{"compound": "rhombohedral NaAsTe2", "space_group": "R-3m, No. 166", "system": "(10-11) surface", "method": "r²SCAN+rVV10", "surface formation energy [J m-2]": 0.34}
{"compound": "BaAg6O4", "space_group": "Pnna", "system": "(101) surface", "method": "r2SCAN meta-GGA", "surface formation energy [J m-2]": 0.68}
{"compound": "orthorhombic Zr-Co-Al compound Zr3Co3Al", "space_group": "Cmcm, No. 63", "method": "r2SCAN meta-GGA", "ΔHf [eV per atom]": -0.33}
{"compound": "cubic calcium titanium trioxide", "space_group": "Pm-3m, No. 221", "method": "r2SCAN meta-GGA", "mass per unit volume [g/cc]": 3.95, "decomposition energy ΔEd (compound minus competing phases) [meV per atom]": 66, "cohesive energy [eV per atom]": 6.44, "measured": "CaTiO3 (orthorhombic phase II, Pnma): density = 4.1 g/cm³ (298 K)"}
{"compound": "stannite-type CZGeS", "system": "temperature: 300", "method": "r2SCAN meta-GGA", "lattice contribution to the c-axis thermal conductivity at room temperature from Boltzmann transport theory at the r2SCAN level [W m-1 K-1]": 8.86}
{"compound": "AlSiCN", "space_group": "Pmc21", "method": "fully quasi-harmonic phonons in HSE06 (with r²SCAN's k-mesh correction)", "HSE06 fully quasi-harmonic mean linear CTE at room temperature [×10⁻⁶ K⁻¹]": 3.1}
{"compound": "monoclinic rubidium aluminum sulfide RbAlS3", "space_group": "Cc, No. 9", "method": "r2SCAN meta-GGA", "magnetic moment [μB per atom]": 0.00}
{"compound": "tetragonal cesium telluride Cs5Te3", "space_group": "I4/m, No. 87", "method": "HSEsol", "volume [Å^3/atom]": 46.9}
{"compound": "monoclinic calcium tin oxide Ca2Sn3O8", "space_group": "C2/m, No. 12", "method": "r²SCANh", "remark": "without LO-TO splitting", "highest phonon wavenumber at q = 0 (without LO–TO splitting) [cm⁻¹]": 643}
{"compound": "hexagonal Er-Mg-Tl compound ErMgTl", "space_group": "P-62m, No. 189", "method": "r2SCAN meta-GGA", "volume [Å^3/atom]": 24.6}
{"compound": "hexagonal Al4Te3S", "space_group": "P63mc, No. 186", "method": "r²SCAN+rVV10", "B0 [GPa]": 28}
{"compound": "Cd2Ge2As3P", "space_group": "C2", "method": "DD-RSH-CAM with spin-orbit coupling", "calculated energy by which the lowest direct gap exceeds the band gap with the DD-RSH-CAM functional [eV]": 0.00}
{"compound": "monoclinic calcium scandium ruthenium oxide Ca2ScRuO6", "space_group": "P21/c, No. 14", "method": "r²SCAN, with HSE06's ε∞", "ε(0)": 25.2}
{"compound": "rhombohedral copper iron oxide CuFeO3", "space_group": "R-3, No. 148", "method": "r²SCAN+U", "mass per unit volume [g/cc]": 5.69, "decomposition energy ΔEd (compound minus competing phases) [meV per atom]": 79}
{"compound": "Ho2InTe", "space_group": "Fm-3m", "method": "r²SCAN+rVV10", "remark": "4f moments left out", "magnetic moment [μB per atom]": 0.00}
{"compound": "Pb2ZrTiO6", "space_group": "Fm-3m", "method": "r2SCAN meta-GGA", "calculated band gap Eg [eV]": 2.75}